Simulation summary

crystal & symmetry & functional & remark & bulk modulus [GPa] \\
\hline
PtRu & P4/nmm, no. 129 & PET-OMAD-S (machine-learned potential) & - & 287 \\
Zn3RhPt2Zr3 & P-62m, no. 189 & DFT (PBEsol) & - & 155 \\
Sc4SiO8 & C2/m, no. 12 & DFT (PBEsol) & - & 159 \\
ordered Ba0.5Sr0.5Cd2N2 & C2/m, no. 12 & DFT (PBEsol) & doubtful: it relaxed to a cell whose proportions differ from the given one's by over 8% & 96 \\
MgGeSe2 & P-3m1, no. 164 & DFT (PBEsol) & - & 64 \\
Al3TaNi2 & Cmmm, no. 65 & PET-OMat-S (machine-learned potential) & - & 149 \\
Hg2BeTeSe2 & Cmc21, no. 36 & MACE-MPA-0+D3(BJ) (machine-learned potential) & - & 56 \\
ZrHf2S3Se3 & P3m1, no. 156 & MACE-MPA-0+D3(BJ) (machine-learned potential) & - & 33 \\
AlAgSc & P-6m2, no. 187 & HSE06 hybrid DFT & - & 88 \\
VWMo2Si8 & P4/mmm & PET-OMat-S (machine-learned potential) & - & 197 \\
RuMo2NbN4 & P3m1, no. 156 & PET-MAD-S 1.6 (machine-learned potential) & - & 275 \\
SrPb2Bi & P4/mmm & HSE06 hybrid DFT & - & 39 \\
PdS2F & C2221, no. 20 & DFT (PBEsol) & - & 85 \\
Sr2BN2Cl & R-3m & DFT (PBEsol) & - & 51 \\
ordered Zr1.5Ti0.5Pd & Amm2, no. 38 & HSE06 hybrid DFT & - & 133 \\
HgCd4Se4Te & Imm2 & PET-OMAD-S (machine-learned potential) & - & 49 \\